Simulation summary

| Crystal | Case | Theory | Remark | Oxygen-17 quadrupolar coupling C_Q [MHz] |
|---|---|---|---|---|
| low-density a-InGaZnO4 model with ρ = 5.24 g·cm⁻³ | O atom (bonded to 2 In, 1 Ga and 1 Zn at 1.85 to 2.37 Å), defect-free, melt-quenched sample 7 | r²SCAN with semicore states | such values missed their lab check; a learned potential made the glass | 2.85 |